DFT results

RPBE ΔSCF on r²SCAN+rVV10 geometries gives a C atom (in C6H14NSi; bonded to 3 H and C; one of 4 alike) of reacted SiH3(NiPr2) (split into C6H14NSi (on Pt) and 3 × H (on Pt)) on bare Pt(111) (coverage 0.94 per nm²) (remark: not checked against measurements; other products may be lower) an E<sub>B</sub>(C 1s) + Φ(adsorbate-free surface) − E<sub>B</sub>(C 1s, C bonded to 3 H and C in SiH<sub>3</sub>(NiPr<sub>2</sub>) gas) of -0.32 eV. r²SCAN ΔSCF on r²SCAN+rVV10 geometries predicts that a C atom (bonded to 2 F and 2 C; one of 4 alike) of intact adsorbed octafluorocyclobutane on clean AlN(10-10) slab (adsorbed at an areal density of 1.08/nm²) (remark: not checked against measurements; less sure, as electrons probably drifted into a level that the hole pulls down) has a core-level C 1s binding-energy shift (relative to C bonded to 2 F and 2 C in gaseous C4F8) of -0.70 eV and a final-state (screening) part of the C 1s shift (relative to C bonded to 2 F and 2 C in gaseous C4F8) of -1.33 eV. PBEsol ΔSCF on HSE06 geometries predicts that a C atom (bonded to 4 Si at 1.83 to 1.90 Å; 2.2 Å from the defect's centre; 4.0 Å into the 4H-SiC from the interface at the Si face (0001) of 4H-SiC) at interstitial H (charge -1; 2.5 Å into the 4H-SiC from the interface at the Si face (0001) of 4H-SiC) in a stack of N-incorporated SiO<sub>2</sub> on the polar surfaces of 4H-SiC (remark: atoms' shifts narrowly missed their lab check; one small model of the interface) has a C 1s binding energy shift with respect to the average in the interior of defect-free 4H-SiC of -0.89 eV, an initial-state contribution to the C 1s core-level shift relative to the mean line position inside defect-free 4H-SiC of -0.91 eV and a final-state shift ΔE<sub>final</sub>(C 1s) vs. the mean line inside defect-free 4H-SiC of 0.02 eV. r²SCAN ΔSCF on r²SCAN+rVV10 geometries gives a C atom (in a molecule with no bond to the surface; bonded to 3 H and Si; one of 6 alike) of intact adsorbed SiMe3(NHSiMe3) on amorphous HfO2 with 6.7 OH per nm² (coverage 0.84 per nm²) (remark: not checked against measurements; one small patch, and a learned potential made the glass) a core-level C 1s binding-energy shift (relative to C bonded to 3 H and Si in gaseous SiMe3(NHSiMe3)) of -0.82 eV, an initial-state part of the C 1s shift (relative to C bonded to 3 H and Si in gaseous SiMe3(NHSiMe3)) of 0.26 eV and a final-state (screening) part of the C 1s shift (relative to C bonded to 3 H and Si in gaseous SiMe3(NHSiMe3)) of -1.08 eV. RPBE ΔSCF on r²SCAN+rVV10 geometries gives a C atom (in C11H24HfN3, which has no bond to the surface; bonded to H, 2 C and Hf; one of 5 alike) of reacted HfCp(NMe2)3 (turned into C11H24HfN3 (with H from the slab, with no bond to the surface)) on O-terminated TiN(111) (1 ML of O on the sites of the next N layer, with H on one third of the O atoms) (adsorbed at an areal density of 0.62/nm²) (remark: not checked against measurements; an idealized termination; other products may be lower; the hole is probably overscreened in this small cell; a charge-transfer final state, so the main line may lie higher) a core-level C 1s binding-energy shift (relative to C bonded to H, 2 C and Hf in gaseous HfCp(NMe2)3, after adding the adsorbate-free surface's work function) of -0.70 eV. RPBE ΔSCF on r²SCAN+rVV10 geometries gives a C atom (in C5H7O2; bonded to 3 H and C; one of 2 alike) of reacted acetylacetone (enol) (split into C5H7O2 (on Mo) and H (on Mo)) on Mo(110), with half a layer of O in threefold hollows (2×1) (coverage 0.89 per nm²) (remark: not checked against measurements; other products may be lower) a core-level C 1s binding-energy shift (relative to C bonded to 3 H and C in gaseous Hacac, a mean over 2 such atoms, after adding the adsorbate-free surface's work function) of -0.86 eV. r²SCAN ΔSCF on r²SCAN+rVV10 geometries predicts that a C atom (in C9H17N2Zr; bonded to H, 2 C and Zr; one of 5 alike) of the adsorbed product of the step Si-H* + ZrCp(NMe2)3 → Si-Zr(C5H5)(NMe2)2* + HNMe2 on Si(100)-(2×1), with one H on each dimer atom (coverage 0.85 per nm²) (remark: not checked against measurements; the product may have lower forms) has a ΔE<sub>B</sub>(C 1s) relative to C(H, 2 C, Zr) in gaseous ZrCp(NMe2)3 of -0.13 eV, an initial-state part of the C 1s shift (relative to C bonded to H, 2 C and Zr in gaseous ZrCp(NMe2)3) of 1.03 eV and a final-state (screening) part of the C 1s shift (relative to C bonded to H, 2 C and Zr in gaseous ZrCp(NMe2)3) of -1.16 eV. r²SCAN ΔSCF on r²SCAN+rVV10 geometries gives a C atom (bonded to H, O and C, and to O of the surface) of intact adsorbed butanal on OH-terminated anatase TiO<sub>2</sub>(001) (4.7 terminal OH nm⁻²) (adsorbed at an areal density of 0.78/nm²) (remark: not checked against measurements; the real surface's full reconstruction is left out; at best metastable, as a reacted form is lower; a bond of the surface opens) a core-level C 1s binding-energy shift (relative to C bonded to H, O and C in gaseous butanal) of 0.04 eV, an initial-state part of the C 1s shift (relative to C bonded to H, O and C in gaseous butanal) of 1.88 eV and a final-state (screening) part of the C 1s shift (relative to C bonded to H, O and C in gaseous butanal) of -1.84 eV. PBEsol ΔSCF on r²SCAN+rVV10 geometries predicts that a C atom (bonded to O and Co, and to N of the surface) of intact adsorbed CoCp(CO)2 on clean GaN(10-10) slab (adsorbed at an areal density of 1.01/nm²) (remark: not checked against measurements; less sure, as electrons probably drifted into a level that the hole pulls down) has a core-level C 1s binding-energy shift (relative to C bonded to O and Co in gaseous CoCp(CO)2) of -0.89 eV. PBEsol ΔSCF on r²SCAN+rVV10 geometries gives a C atom (in C3H9Si; bonded to 3 H and Si; one of 3 alike) of the adsorbed product of the step O-H* + SiMe3(NMe2) → O-SiMe3* + HNMe2 on hydroxylated wurtzite ZnO(10-10) bearing terminal OH, bridging OH and H<sub>2</sub>O at 3.0, 3.0 and 3.0 per nm² respectively (adsorbed at an areal density of 0.75/nm²) (remark: not checked against measurements; the product may have lower forms) a C 1s core-level shift relative to C bonded to 3 H and one Si in gas-phase SiMe3(NMe2) of -1.13 eV. PBEsol ΔSCF on r²SCAN+rVV10 geometries gives a C atom (bonded to O and Mo, and to Cu of the surface) of intact adsorbed Mo(CO)6 on clean Cu<sub>2</sub>O(111) slab (adsorbed at an areal density of 0.81/nm²) (remark: not checked against measurements; another termination may be more stable; the surface is metastable, as it has a lower form; partly dissociated, with a bond stretched by over 18%; includes a rearrangement of the slab; a bond of the surface opens; less sure, as electrons probably drifted into a level that the hole pulls down) a core-electron binding-energy shift of C 1s relative to C bonded to O and Mo in molybdenum hexacarbonyl vapour of -1.76 eV. PBEsol ΔSCF on r²SCAN+rVV10 geometries gives a C atom (in C6H18N3Sn; bonded to 3 H and N; one of 6 alike) of reacted Sn(NMe2)4 (split into C6H18N3Sn (on Ge and Si) and C2H6N (on Si)) on clean p(2×2)-reconstructed Si<sub>0.5</sub>Ge<sub>0.5</sub>(100) surface with asymmetric dimers (adsorbed at an areal density of 0.82/nm²) (remark: not checked against measurements; one random arrangement of the alloy; other products may be lower) a C 1s XPS peak shift in binding energy, referenced to the C site bonded to 3 H and N in the gas-phase TDMASn precursor of -0.63 eV. PBEsol ΔSCF on r²SCAN+rVV10 geometries gives a C atom (in C12H15HfO; bonded to H, 2 C and Hf; one of 8 alike) of the adsorbed product of the step O-Hf(MeCp)2(OMe)* + H2O → O-Hf(MeCp)2(OH)* + MeOH (earlier: Hf(MeCp)2Me(OMe) binds at O-H and loses Me as CH4) on low-cristobalite SiO<sub>2</sub> (101) facet terminated by single silanols at 4.9/nm² (adsorbed at an areal density of 0.61/nm²) (remark: not checked against measurements; the product may have lower forms) a core-level C 1s binding-energy shift (relative to C bonded to H, 2 C and Hf in gaseous Hf(MeCp)2Me(OMe), a mean over 4 such atoms) of 0.42 eV. PBEsol ΔSCF on r²SCAN+rVV10 geometries predicts that a C atom (bonded to 2 H and 2 C) of intact adsorbed CpH on O-precovered Ru(0001) (0.25 ML, hcp sites, 2×2) (adsorbed at an areal density of 0.99/nm²) (remark: not checked against measurements; a bond of the surface opens) has a core-level C 1s binding-energy shift (relative to C bonded to 2 H and 2 C in gaseous CpH, after adding the adsorbate-free surface's work function) of -1.40 eV. HSE06 ΔSCF on r²SCAN+rVV10 geometries predicts that a C atom (bonded to N and 2 C; one of 2 alike) of intact adsorbed benzotriazole on p(2×2) asymmetric-dimer reconstruction of clean Ge(100) (adsorbed at an areal density of 0.78/nm²) (remark: not checked against measurements; less sure, as electrons probably drifted into a level that the hole pulls down) has a core-level C 1s binding-energy shift (relative to C bonded to N and 2 C in gaseous benzotriazole, a mean over 2 such atoms) of -0.15 eV. r²SCAN ΔSCF on r²SCAN+rVV10 geometries predicts that a C atom (bonded to 3 H and Si; one of 3 alike) of intact adsorbed SiHMe3 on F-terminated amorphous Al<sub>2</sub>O<sub>3</sub> (7.2 F nm⁻²) (adsorbed at an areal density of 0.90/nm²) (remark: not checked against measurements; one small patch, and a learned potential made the glass; the surface is metastable, as it has a lower form) has a core-level C 1s binding-energy shift (relative to C bonded to 3 H and Si in gaseous SiHMe3) of 0.40 eV, an initial-state part of the C 1s shift (relative to C bonded to 3 H and Si in gaseous SiHMe3) of 1.24 eV and a final-state (screening) part of the C 1s shift (relative to C bonded to 3 H and Si in gaseous SiHMe3) of -0.84 eV. PBEsol ΔSCF on r²SCAN+rVV10 geometries gives a C atom (bonded to H and 2 C, and to 2 W of the surface; C-C 1.46 to 1.47 Å, C-surface W 2.43 to 2.45 Å; one of 2 alike) of intact adsorbed PhSH on W(110) (clean surface) (adsorbed at an areal density of 0.88/nm²) (remark: not checked against measurements; at best metastable, as a reacted form is lower) a core-level C 1s binding-energy shift (relative to C bonded to H and 2 C in gaseous PhSH, which has several such atoms, after adding the adsorbate-free surface's work function) of -0.58 eV. r²SCAN ΔSCF on r²SCAN+rVV10 geometries gives a C atom (in C5H4; bonded to H and 2 C, and to Cu of the surface; one of 4 alike) of the adsorbed product of the step C5H5* → C5H4* + H* (earlier: Cp is adsorbed alone) on Cu(111) (clean surface) (adsorbed at an areal density of 1.14/nm²) (remark: not checked against measurements; the product may have lower forms) a core-level C 1s binding-energy shift (relative to C bonded to H and 2 C in gaseous CpH, C-C 1.35 to 1.46 Å, after adding the adsorbate-free surface's work function) of -1.89 eV, an initial-state part of the C 1s shift (relative to C bonded to H and 2 C in gaseous CpH, C-C 1.35 to 1.46 Å, after adding the adsorbate-free surface's work function) of 1.25 eV and a final-state (screening) part of the C 1s shift (relative to C bonded to H and 2 C in gaseous CpH, C-C 1.35 to 1.46 Å, after adding the adsorbate-free surface's work function) of -3.14 eV. PBEsol ΔSCF on r²SCAN+rVV10 geometries predicts that a C atom (in C4H10AlO; bonded to H, O and 2 C) of the adsorbed product of the step AlMe2(OiPr) → AlMe(OiPr)* + Me* on bare Ir(111) (coverage 0.98 per nm²) (remark: not checked against measurements; the product may have lower forms) has a core-level C 1s binding-energy shift (relative to C bonded to H, O and 2 C in gaseous AlMe2(OiPr), after adding the adsorbate-free surface's work function) of -0.63 eV. RPBE ΔSCF on r²SCAN+rVV10 geometries predicts that a C atom (bonded to 3 H and N; one of 8 alike) of intact adsorbed Ti(NMe2)4 on bare CoSi2(111), ending in a Si-Co-Si trilayer (coverage 0.91 per nm²) (remark: not checked against measurements) has a core-level C 1s binding-energy shift (relative to C bonded to 3 H and N in gaseous Ti(NMe2)4, a mean over 8 such atoms, after adding the adsorbate-free surface's work function) of -0.31 eV. PBEsol ΔSCF on r²SCAN+rVV10 geometries predicts that a C atom (bonded to 3 H and Hf) of intact adsorbed Hf(MeCp)2Me(OMe) on hydroxyl-covered monoclinic ZrO<sub>2</sub>(-111) with a bridging OH density of 4.5 × 10¹⁴ cm⁻² (adsorbed at an areal density of 0.75/nm²) (remark: not checked against measurements) has a core-level C 1s binding-energy shift (relative to C bonded to 3 H and Hf in gaseous Hf(MeCp)2Me(OMe)) of -0.57 eV. PBEsol ΔSCF on r²SCAN+rVV10 geometries gives a C atom (in C9H21O3Ti; bonded to H, O and 2 C; one of 3 alike) of the adsorbed product of the step O-H* + Ti(OiPr)4 → O-Ti(OiPr)3* + iPrOH on amorphous Ta2O5 with 4.7 OH per nm² (coverage 0.79 per nm²) (remark: not checked against measurements; one small patch, and a learned potential made the glass; the surface is metastable, as it has a lower form; the product may have lower forms) a core-level C 1s binding-energy shift (relative to C bonded to H, O and 2 C in gaseous Ti(OiPr)4) of -0.76 eV. r²SCAN ΔSCF on r²SCAN+rVV10 geometries gives a C atom (in C4F2; bonded to C, and to 4 Ta of the surface) of reacted hexafluorobutadiene (split into 4 × F (on Ta) and C4F2 (on Ta)) on bare Ta(110) (coverage 0.81 per nm²) (remark: not checked against measurements; other products may be lower) an E<sub>B</sub>(C 1s) + Φ(adsorbate-free surface) − E<sub>B</sub>(C 1s, C bonded to 2 F and C in C<sub>4</sub>F<sub>6</sub> gas) of -8.20 eV, a C 1s core-level shift in the initial-state approximation (referenced to C bonded to 2 F and C in gas-phase C<sub>4</sub>F<sub>6</sub>, with the pre-adsorption work function added) of -4.28 eV and a C 1s binding-energy shift due to final-state screening (relative to C with bonds to 2 F and C in C<sub>4</sub>F<sub>6</sub> vapour, after adding the adsorbate-free surface's work function) of -3.92 eV. PBEsol ΔSCF on r²SCAN geometries predicts that Si on C's site next to interstitial F in 4H-SiC in P63mc (4H polytype, charge +3, on the C site with 4 Si at 1.89 Å, atom: C with 5 Si at 1.89 to 2.06 Å, 4.4 Å from the defect) (remark: such values missed their lab check) has a C 1s binding energy shift with respect to the corresponding site in the pristine bulk of 2.03 eV and a C 1s XPS chemical shift vs. the mean of all carbon sites in the defect-free crystal of 2.06 eV.